Simulation summary

Calculations on Mo incorporated on the Bi sublattice in rhombohedral Bi2Se3 in No. 166 (Δμ_i = 0 for all elements, relative to the elemental phases) with r²SCAN+rVV10 with HSE06 band edges (remark: not checked against measurements) yield an E_form (E_F at midgap) of 0.51 eV and a lowest-formation-energy charge state at midgap of 0.00 e.
Calculations on Al incorporated on the La sublattice in A-La2O3 (Δμ_i = 0 for all elements, relative to the elemental phases) with rev-vdW-DF2 with HSE06 band edges (remark: not checked against measurements) yield an E_form (E_F at midgap) of 1.99 eV and a lowest-formation-energy charge state at midgap of 0.00 e.
With rev-vdW-DF2 with HSE06 band edges, we obtain for Ir on Cd's site in Mg3CdTe4 in P-43m (an ordered alloy, with the pure elements as reservoirs) (remark: not checked against measurements) an E_form (E_F at midgap) of 3.49 eV and a lowest-formation-energy charge state at midgap of 0.00 e.
With rev-vdW-DF2 with HSE06 band edges, we obtain for Er on Ga's site in Ga3AlP4 in P-43m (an ordered alloy, with the pure elements as reservoirs) (remark: the guest's 4f shell is frozen; not checked against measurements) an E_form (E_F at midgap) of 0.01 eV and a lowest-formation-energy charge state at midgap of 0.00 e.
With HSE06 hybrid DFT, we obtain for Ga incorporated on the Sr sublattice in Aurivillius-phase SrBi2Ta2O9 in No. 36 (Δμ_i = 0 for all elements, relative to the elemental phases) (remark: not checked against measurements) an E_form (E_F at midgap) of 4.24 eV, a lowest-formation-energy charge state at midgap of 1 e, a defect formation energy ΔH_D,q (q = +1, E_F = E_V) of 2.36 eV and a defect formation energy ΔH_D,q (q = -1, E_F = E_V) of 8.46 eV.
With r²SCAN with HSE06 band edges, we obtain for Er on Zn's site in zinc-blende ZnS in F-43m (with the pure elements as reservoirs) (remark: the guest's 4f shell is frozen; not checked against measurements) an E_form (E_F at midgap) of -1.81 eV and a lowest-formation-energy charge state at midgap of 1 e.
Calculations on the Li interstitial in ordered ZnSe0.25S0.75 in No. 215 (chemically ordered alloy, elemental reservoirs (Δμ_i = 0 for all species)) with r²SCAN with HSE06 band edges (remark: a lower state may be missing; not checked against measurements) yield an E_form (E_F at midgap) of -0.86 eV and a lowest-formation-energy charge state at midgap of 1 e.
With rev-vdW-DF2 with HSE06 band edges, we obtain for Ta incorporated on the Zn sublattice in ordered inverse spinel Zn2SnO4 in No. 91 (Wyckoff 4a site with 6 O neighbours, mean distance 2.13 Å, chemical potentials set to the elemental phases) (remark: a lower state may be missing; an unsure finite-size correction; not checked against measurements) an E_form (E_F at midgap) of -4.76 eV and a lowest-formation-energy charge state at midgap of 3 e.
Calculations on Co incorporated on the In sublattice in ZnInGaO4 in No. 160 (Δμ_i = 0 for all elements, relative to the elemental phases) with r²SCAN with HSE06 band edges (remark: not checked against measurements) yield an E_form (E_F at midgap) of 2.19 eV and a lowest-formation-energy charge state at midgap of 0.00 e.
With rev-vdW-DF2 with HSE06 band edges, we obtain for Sc incorporated on the Mg sublattice in ordered Mg0.25Zn0.75Se in No. 215 (chemically ordered alloy, elemental reservoirs (Δμ_i = 0 for all species)) (remark: not checked against measurements) an E_form (E_F at midgap) of -0.56 eV and a lowest-formation-energy charge state at midgap of 1 e.
With HSE06 hybrid DFT, we obtain for Si on In's site in InAl3P4 in P-43m (an ordered alloy, with the pure elements as reservoirs) (remark: not checked against measurements) an E_form (E_F at midgap) of 0.28 eV, a lowest-formation-energy charge state at midgap of 1 e and a defect formation energy ΔH_D,q (q = +1, E_F = E_V) of -0.93 eV.
Calculations on Be incorporated on the In sublattice in ordered In0.5Al0.5P in No. 115 (Δμ_i = 0 for all elements, relative to the elemental phases) with r²SCAN with HSE06 band edges (remark: not checked against measurements) yield an E_form (E_F at midgap) of 0.28 eV and a lowest-formation-energy charge state at midgap of -1 e.
Calculations on the Pt interstitial in rutile MgF2 in No. 136 (Δμ_i = 0 for all elements, relative to the elemental phases) with rev-vdW-DF2 with HSE06 band edges (remark: a lower state may be missing; not checked against measurements) yield an E_form (E_F at midgap) of 7.35 eV and a lowest-formation-energy charge state at midgap of 1 e.
Calculations on interstitial Co in As2Se3 in C2/m (with the pure elements as reservoirs) with rev-vdW-DF2 with HSE06 band edges (remark: a lower state may be missing; not checked against measurements) yield an E_form (E_F at midgap) of 0.77 eV and a lowest-formation-energy charge state at midgap of 1 e.
Calculations on Cd incorporated on the B sublattice in cubic BAs (Δμ_i = 0 for all elements, relative to the elemental phases) with HSE06 hybrid DFT (remark: not converged with the cell's size; not checked against measurements) yield an E_form (E_F at midgap) of 3.62 eV, a lowest-formation-energy charge state at midgap of -1 e, a defect formation energy ΔH_D,q (q = +1, E_F = E_V) of 3.94 eV, a defect formation energy ΔH_D,q (q = 0, E_F = E_V) of 4.04 eV and a defect formation energy ΔH_D,q (q = -1, E_F = E_V) of 4.54 eV.
With HSE06 hybrid DFT, we obtain for Gd on Mg's site in MgZnSe2 in P-4m2 (an ordered alloy, with the pure elements as reservoirs) (remark: the guest's 4f shell is frozen; not checked against measurements) an E_form (E_F at midgap) of -0.86 eV, a lowest-formation-energy charge state at midgap of 1 e and a defect formation energy ΔH_D,q (q = +1, E_F = E_V) of -2.33 eV.
With HSE06 hybrid DFT, we obtain for Ir incorporated on the Ga sublattice in zincblende GaSb in No. 216 (Δμ_i = 0 for all elements, relative to the elemental phases) (remark: an unsure finite-size correction; a hybrid suits this metal reservoir poorly; not checked against measurements) an E_form (E_F at midgap) of 1.73 eV, a lowest-formation-energy charge state at midgap of 0.00 e, a defect formation energy ΔH_D,q (q = +1, E_F = E_V) of 1.65 eV, a defect formation energy ΔH_D,q (q = 0, E_F = E_V) of 1.73 eV and a defect formation energy ΔH_D,q (q = -1, E_F = E_V) of 2.30 eV.
Calculations on vanadium incorporated on the Al sublattice in ordered Ga0.25Al0.75P in No. 215 (chemically ordered alloy, elemental reservoirs (Δμ_i = 0 for all species)) with HSE06 hybrid DFT (remark: a hybrid suits this metal reservoir poorly; not checked against measurements) yield an E_form (E_F at midgap) of 0.64 eV, a lowest-formation-energy charge state at midgap of 0.00 e, a defect formation energy ΔH_D,q (q = +1, E_F = E_V) of 0.62 eV, a defect formation energy ΔH_D,q (q = 0, E_F = E_V) of 0.64 eV and a defect formation energy ΔH_D,q (q = -1, E_F = E_V) of 2.60 eV.
Calculations on Si incorporated on the Ba sublattice in rhombohedral BaTiO3 (Δμ_i = 0 for all elements, relative to the elemental phases) with rev-vdW-DF2 with HSE06 band edges (remark: not checked against measurements) yield an E_form (E_F at midgap) of 3.02 eV and a lowest-formation-energy charge state at midgap of 2 e.
Calculations on Bi incorporated on the Se sublattice in GeAsSe in No. 52 (Δμ_i = 0 for all elements, relative to the elemental phases) with HSE06 hybrid DFT (remark: not checked against measurements) yield an E_form (E_F at midgap) of 1.66 eV, a lowest-formation-energy charge state at midgap of 0.00 e, a defect formation energy ΔH_D,q (q = +1, E_F = E_V) of 0.86 eV, a defect formation energy ΔH_D,q (q = 0, E_F = E_V) of 1.66 eV and a defect formation energy ΔH_D,q (q = -1, E_F = E_V) of 3.19 eV.
Calculations on the K interstitial in alpha-AlF3 (Δμ_i = 0 for all elements, relative to the elemental phases) with r²SCAN with HSE06 band edges (remark: a lower state may be missing; not checked against measurements) yield an E_form (E_F at midgap) of -0.98 eV and a lowest-formation-energy charge state at midgap of 1 e.
Calculations on Pb incorporated on the Al sublattice in YAl3N4 in No. 8 (ordered compound, not a random alloy, Wyckoff site 2a, 4 × N at d_avg = 1.96 Å, Δμ_i = 0 for every element i (relative to the pure element)) with HSE06 hybrid DFT (remark: not checked against measurements) yield an E_form (E_F at midgap) of 4.77 eV, a lowest-formation-energy charge state at midgap of 1 e, a defect formation energy ΔH_D,q (q = +1, E_F = E_V) of 2.91 eV, a defect formation energy ΔH_D,q (q = -1, E_F = E_V) of 6.95 eV, a defect formation energy ΔH_D,q (q = -2, E_F = E_V) of 10.59 eV and a defect formation energy ΔH_D,q (q = -3, E_F = E_V) of 14.24 eV.
Calculations on H incorporated on the S sublattice in rocksalt PbS (Δμ_i = 0 for all elements, relative to the elemental phases) with HSE06 hybrid DFT (remark: not checked against measurements) yield an E_form (E_F at midgap) of 2.04 eV, a lowest-formation-energy charge state at midgap of 1 e and a defect formation energy ΔH_D,q (q = +1, E_F = E_V) of 1.64 eV.
Calculations on P incorporated on the Sb sublattice in stibnite Sb2S3 (substitutional on Wyckoff site 4c, surrounded by 6 sulfur atoms at a mean 2.84 Å, atoms taken from and returned to the pure elements) with HSE06 hybrid DFT (remark: a lower state may be missing; not checked against measurements) yield an E_form (E_F at midgap) of 0.57 eV, a lowest-formation-energy charge state at midgap of 0.00 e, a defect formation energy ΔH_D,q (q = +2, E_F = E_V) of -0.44 eV, a defect formation energy ΔH_D,q (q = 0, E_F = E_V) of 0.57 eV and a defect formation energy ΔH_D,q (q = -2, E_F = E_V) of 3.69 eV.
Calculations on the Fe interstitial in Al7BN8 in No. 8 (chemically ordered alloy, elemental reservoirs (Δμ_i = 0 for all species)) with HSE06 hybrid DFT (remark: a lower state may be missing; a hybrid suits this metal reservoir poorly; not checked against measurements) yield an E_form (E_F at midgap) of 2.68 eV, a lowest-formation-energy charge state at midgap of 1 e, a defect formation energy ΔH_D,q (q = +3, E_F = E_V) of -2.48 eV, a defect formation energy ΔH_D,q (q = +2, E_F = E_V) of -1.57 eV, a defect formation energy ΔH_D,q (q = +1, E_F = E_V) of 0.16 eV and a defect formation energy ΔH_D,q (q = 0, E_F = E_V) of 3.15 eV.
Calculations on Sn incorporated on the Te sublattice in BiSbTe3 in No. 10 (ordered-alloy host, defect on the 2n position with 1 Sb and 2 Bi neighbours (mean distance 3.04 Å), pure elements as chemical-potential references, Δμ = 0) with r²SCAN+rVV10 with HSE06 band edges (remark: an unsure finite-size correction; not checked against measurements) yield an E_form (E_F at midgap) of 1.10 eV and a lowest-formation-energy charge state at midgap of -2 e.
Calculations on Ag incorporated on the Mg sublattice in ordered Mg0.5Zn0.5O in No. 26 (chemically ordered alloy, elemental reservoirs (Δμ_i = 0 for all species)) with rev-vdW-DF2 with HSE06 band edges (remark: not checked against measurements) yield an E_form (E_F at midgap) of 6.66 eV and a lowest-formation-energy charge state at midgap of 0.00 e.
Calculations on Ce incorporated on the Ti sublattice in cubic perovskite SrTiO3 (Δμ_i = 0 for all elements, relative to the elemental phases) with HSE06 hybrid DFT (remark: a hybrid suits this metal reservoir poorly; not checked against measurements) yield an E_form (E_F at midgap) of 1.11 eV, a lowest-formation-energy charge state at midgap of 0.00 e, a defect formation energy ΔH_D,q (q = +2, E_F = E_V) of -0.12 eV and a defect formation energy ΔH_D,q (q = 0, E_F = E_V) of 1.11 eV.
Calculations on Pd on In's site in InAl7N8 in Cm (an ordered alloy, with the pure elements as reservoirs) with HSE06 hybrid DFT (remark: a hybrid suits this metal reservoir poorly; not checked against measurements) yield an E_form (E_F at midgap) of 3.48 eV, a lowest-formation-energy charge state at midgap of 0.00 e, a defect formation energy ΔH_D,q (q = +2, E_F = E_V) of 2.21 eV, a defect formation energy ΔH_D,q (q = +1, E_F = E_V) of 2.43 eV, a defect formation energy ΔH_D,q (q = 0, E_F = E_V) of 3.48 eV and a defect formation energy ΔH_D,q (q = -1, E_F = E_V) of 6.02 eV.
With rev-vdW-DF2 with HSE06 band edges, we obtain for the F interstitial in ordered AlSb0.75As0.25 in No. 215 (chemically ordered alloy, elemental reservoirs (Δμ_i = 0 for all species)) (remark: a lower state may be missing; not checked against measurements) an E_form (E_F at midgap) of -3.31 eV and a lowest-formation-energy charge state at midgap of -1 e.
With HSE06 hybrid DFT, we obtain for Re incorporated on the In sublattice in ordered In0.75Al0.25As in No. 215 (chemically ordered alloy, elemental reservoirs (Δμ_i = 0 for all species)) (remark: a hybrid suits this metal reservoir poorly; not checked against measurements) an E_form (E_F at midgap) of 3.11 eV, a lowest-formation-energy charge state at midgap of 1 e, a defect formation energy ΔH_D,q (q = +2, E_F = E_V) of 2.47 eV, a defect formation energy ΔH_D,q (q = +1, E_F = E_V) of 2.59 eV and a defect formation energy ΔH_D,q (q = 0, E_F = E_V) of 3.13 eV.
Calculations on Ga incorporated on the Si sublattice in zircon-type ZrSiO4 (Δμ_i = 0 for all elements, relative to the elemental phases) with r²SCAN with HSE06 band edges (remark: not checked against measurements) yield an E_form (E_F at midgap) of 3.96 eV and a lowest-formation-energy charge state at midgap of -1 e.